{"formula": "LiCrPO4", "sg": "P21/m", "xc": "r²SCAN+U", "mass per unit volume [g/cm3]": 3.48, "energy relative to the most stable decomposition products [meV atom⁻¹]": 45}
{"formula": "Ca4V2O9", "sg": "P-3c1", "xc": "r²SCAN", "mass per unit volume [g/cm3]": 3.61, "energy relative to the most stable decomposition products [meV atom⁻¹]": 125, "cohesive energy of the solid [eV atom⁻¹]": 5.86}
{"formula": "D019 Ti3In", "xc": "GGA-PBEsol", "mass per unit volume [g/cm3]": 6.15, "energy relative to the most stable decomposition products [meV atom⁻¹]": -26, "density of states at the Fermi level [per eV per atom]": 0.76}
{"formula": "Zr2Ni2Pd", "sg": "Immm", "xc": "r²SCAN", "mass per unit volume [g/cm3]": 8.39, "energy relative to the most stable decomposition products [meV atom⁻¹]": 73, "cohesive energy of the solid [eV atom⁻¹]": 5.45, "density of states at the Fermi level [per eV per atom]": 0.84}
{"formula": "Zn4O3S", "sg": "R3m", "xc": "r²SCAN", "mass per unit volume [g/cm3]": 5.25, "energy relative to the most stable decomposition products [meV atom⁻¹]": 121, "cohesive energy of the solid [eV atom⁻¹]": 3.52, "density of states at the Fermi level [per eV per atom]": 0.05}
{"formula": "FeZrSbO6", "sg": "P21/c", "xc": "r²SCAN", "mass per unit volume [g/cm3]": 5.96, "energy relative to the most stable decomposition products [meV atom⁻¹]": 20, "cohesive energy of the solid [eV atom⁻¹]": 5.63}
{"formula": "Cu7Al", "sg": "Fm-3m", "xc": "r²SCAN", "mass per unit volume [g/cm3]": 8.32, "energy relative to the most stable decomposition products [meV atom⁻¹]": 9, "cohesive energy of the solid [eV atom⁻¹]": 3.95, "density of states at the Fermi level [per eV per atom]": 0.25}
{"formula": "La5CoGa2", "sg": "Pbam", "xc": "r²SCAN+rVV10", "mass per unit volume [g/cm3]": 6.51, "energy relative to the most stable decomposition products [meV atom⁻¹]": 28, "cohesive energy of the solid [eV atom⁻¹]": 4.37, "density of states at the Fermi level [per eV per atom]": 0.79}
{"formula": "Ho2CCl2", "sg": "P-3m1", "xc": "rev-vdW-DF2", "mass per unit volume [g/cm3]": 6.44, "energy relative to the most stable decomposition products [meV atom⁻¹]": -21}
{"formula": "TiW3P4", "sg": "Pm", "xc": "r²SCAN", "mass per unit volume [g/cm3]": 10.16, "energy relative to the most stable decomposition products [meV atom⁻¹]": 34, "cohesive energy of the solid [eV atom⁻¹]": 5.88, "density of states at the Fermi level [per eV per atom]": 0.51}
{"formula": "bixbyite lutetium(III) oxide", "xc": "r²SCAN", "mass per unit volume [g/cm3]": 9.51, "energy relative to the most stable decomposition products [meV atom⁻¹]": -601, "cohesive energy of the solid [eV atom⁻¹]": 7.30, "experiment": "density 9.41 g/cm³ (cubic, 298 K)"}
{"formula": "BaSrPtZn", "sg": "Amm2", "xc": "r²SCAN", "mass per unit volume [g/cm3]": 6.58, "energy relative to the most stable decomposition products [meV atom⁻¹]": 40, "cohesive energy of the solid [eV atom⁻¹]": 3.34, "density of states at the Fermi level [per eV per atom]": 0.58}
{"formula": "CsCl-type LaZn", "sg": "Pm-3m", "xc": "r²SCAN", "mass per unit volume [g/cm3]": 6.42, "energy relative to the most stable decomposition products [meV atom⁻¹]": -10, "cohesive energy of the solid [eV atom⁻¹]": 3.03, "density of states at the Fermi level [per eV per atom]": 0.98}
{"formula": "Nb3Au2", "sg": "I4/mmm", "xc": "r²SCAN", "mass per unit volume [g/cm3]": 12.63, "energy relative to the most stable decomposition products [meV atom⁻¹]": -33, "cohesive energy of the solid [eV atom⁻¹]": 5.42, "density of states at the Fermi level [per eV per atom]": 0.68}
{"formula": "Ti4NbCo5", "sg": "P4/mmm", "xc": "r²SCAN", "mass per unit volume [g/cm3]": 7.07, "energy relative to the most stable decomposition products [meV atom⁻¹]": 3, "cohesive energy of the solid [eV atom⁻¹]": 5.23, "density of states at the Fermi level [per eV per atom]": 0.60}
{"formula": "Y2AuGa3", "sg": "P3m1", "xc": "r²SCAN", "mass per unit volume [g/cm3]": 7.79, "energy relative to the most stable decomposition products [meV atom⁻¹]": 29, "cohesive energy of the solid [eV atom⁻¹]": 4.18, "density of states at the Fermi level [per eV per atom]": 0.20}
{"formula": "rhombohedral Bi2Se3", "sg": "R-3m", "xc": "r²SCAN+rVV10", "mass per unit volume [g/cm3]": 7.48, "energy relative to the most stable decomposition products [meV atom⁻¹]": -72, "cohesive energy of the solid [eV atom⁻¹]": 3.08, "experiment": "density 7.51 g/cm³ (298 K), cohesive energy 2.62 eV per atom (heats of formation)"}
{"formula": "VMn2Ge3", "sg": "Cmmm", "xc": "r²SCAN", "mass per unit volume [g/cm3]": 6.56, "energy relative to the most stable decomposition products [meV atom⁻¹]": 81, "cohesive energy of the solid [eV atom⁻¹]": 3.93, "density of states at the Fermi level [per eV per atom]": 0.48}
{"formula": "Na3BS3", "sg": "C2/c", "xc": "r²SCAN+rVV10", "mass per unit volume [g/cm3]": 2.09, "energy relative to the most stable decomposition products [meV atom⁻¹]": -67, "cohesive energy of the solid [eV atom⁻¹]": 3.83}
{"formula": "defect spinel Zn2Ti3O8", "xc": "r²SCAN+U", "mass per unit volume [g/cm3]": 4.54, "energy relative to the most stable decomposition products [meV atom⁻¹]": -13, "experiment": "density 4.52 g/cm³ (ordered spinel, X-ray density)"}
{"formula": "spinel magnesium indate", "xc": "r²SCAN", "mass per unit volume [g/cm3]": 5.91, "energy relative to the most stable decomposition products [meV atom⁻¹]": 41, "cohesive energy of the solid [eV atom⁻¹]": 4.67}
{"formula": "Fe6CoSi", "sg": "R-3m", "xc": "r²SCAN", "mass per unit volume [g/cm3]": 7.64, "energy relative to the most stable decomposition products [meV atom⁻¹]": 22, "cohesive energy of the solid [eV atom⁻¹]": 4.83, "density of states at the Fermi level [per eV per atom]": 0.48}
{"formula": "K6Co2O5", "sg": "P42/mnm", "xc": "r²SCAN+U", "mass per unit volume [g/cm3]": 2.81, "energy relative to the most stable decomposition products [meV atom⁻¹]": -9}
{"formula": "Mg3Si4O10(O2)", "sg": "Cc", "xc": "r²SCAN+rVV10", "mass per unit volume [g/cm3]": 2.74, "energy relative to the most stable decomposition products [meV atom⁻¹]": 118, "cohesive energy of the solid [eV atom⁻¹]": 5.93}
{"formula": "barium ytterbium niobate", "sg": "Fm-3m", "xc": "r²SCAN", "mass per unit volume [g/cm3]": 7.13, "energy relative to the most stable decomposition products [meV atom⁻¹]": -76, "cohesive energy of the solid [eV atom⁻¹]": 6.26}
{"formula": "AgCuAl2Se4", "sg": "I-42m", "xc": "r²SCAN", "mass per unit volume [g/cm3]": 4.88, "energy relative to the most stable decomposition products [meV atom⁻¹]": 34, "cohesive energy of the solid [eV atom⁻¹]": 3.72}
{"formula": "Ba2SnS4", "sg": "P21/c", "xc": "r²SCAN", "mass per unit volume [g/cm3]": 4.21, "energy relative to the most stable decomposition products [meV atom⁻¹]": -7, "cohesive energy of the solid [eV atom⁻¹]": 4.42, "experiment": "density 4.09 g/cm³ (α, modified β-K2SO4 type)"}
{"formula": "Hf4GaSi", "sg": "P4/mcc", "xc": "r²SCAN", "mass per unit volume [g/cm3]": 11.83, "energy relative to the most stable decomposition products [meV atom⁻¹]": -2, "cohesive energy of the solid [eV atom⁻¹]": 6.17, "density of states at the Fermi level [per eV per atom]": 0.59}
{"formula": "K2Zn3SnP4", "sg": "C222", "xc": "r²SCAN+rVV10", "mass per unit volume [g/cm3]": 3.79, "energy relative to the most stable decomposition products [meV atom⁻¹]": 74, "cohesive energy of the solid [eV atom⁻¹]": 2.84}
{"formula": "Sc3Al", "sg": "P63/mmc", "xc": "r²SCAN", "mass per unit volume [g/cm3]": 3.08, "energy relative to the most stable decomposition products [meV atom⁻¹]": -13, "cohesive energy of the solid [eV atom⁻¹]": 4.21, "density of states at the Fermi level [per eV per atom]": 0.84}
{"formula": "Ni6Zn5Al", "sg": "P2/m", "xc": "r²SCAN", "mass per unit volume [g/cm3]": 8.43, "energy relative to the most stable decomposition products [meV atom⁻¹]": -1, "cohesive energy of the solid [eV atom⁻¹]": 3.55, "density of states at the Fermi level [per eV per atom]": 0.29}
{"formula": "Bi3ScO6", "sg": "R-3", "xc": "r²SCAN", "mass per unit volume [g/cm3]": 7.95, "energy relative to the most stable decomposition products [meV atom⁻¹]": 59, "cohesive energy of the solid [eV atom⁻¹]": 4.66}